Calculated properties

Task: estimate the r²SCAN result for CoFe3Mn in #44.
Answer: DOS within ~0.2 eV of EF 0.860 states/eV per atom, spin polarization ratio near the Fermi energy -38.40 % and largest single-site spin moment (m_max) 3.002 μ_B

Q: What does r²SCAN give for a (0001) slab of Co2Fe5 in #166 (11.3 Å film)?
A: The DOS within ~0.2 eV of EF is 0.521 states/eV per atom, the spin polarization ratio near the Fermi energy is -51.71 % and the largest single-site spin moment (m_max) is 2.969 μ_B.

Q: What does HSE give for the (101) surface of Sc3Rh2Al in P4/mmm (12.3 Å film) (remark: doubtful)?
A: The DOS within ~0.2 eV of EF is 0.451 states/eV per atom.

Q: What does GGA-PBEsol give for the (001) surface of In2VO5 in Cmcm (15.4 Å film)?
A: The DOS within ~0.2 eV of EF is 0.214 states/eV per atom, the spin polarization ratio near the Fermi energy is 91.61 % and the largest single-site spin moment (m_max) is 1.049 μ_B.